Calculations on a surface Hf atom (bonded to 4 O, and to O of the adsorbate; 0.7 Å below the adsorbate-free surface's top heavy atom) beside intact adsorbed AlMe2(OiPr) on clean monoclinic HfO2(001) surface (coverage 0.95 per nm²) with r2SCAN+rVV10 (remark: the surface is metastable, as it has a lower form; at best metastable, as a reacted form is lower; a bond of the surface opens) yield a shortest bond length Hf-O of 1.91 Å, a longest bond length Hf-O of 2.24 Å and a bond length Hf-O (to the adsorbate) of 2.08 Å.